Simulation summary

Compound & Space group & System & Method & Calculated band gap [eV] \\
\hline
ordered In$_{0.5}$Ga$_{0.5}$S & P6$_{3}$mc, No. 186 & - & GW (G0W0 from PBE) & 1.87 \\
HgZnS2 & P3m1 & -1.5% uniaxial strain along [11-20] & r²SCAN & 0.83 \\
ordered AlSb$_{0.75}$As$_{0.25}$ & Amm2, No. 38 & - & PBE+D2 & 0.42 \\
MgCuPCl & Pmm2 & at 6 GPa & LDA (VWN) & 0.00 \\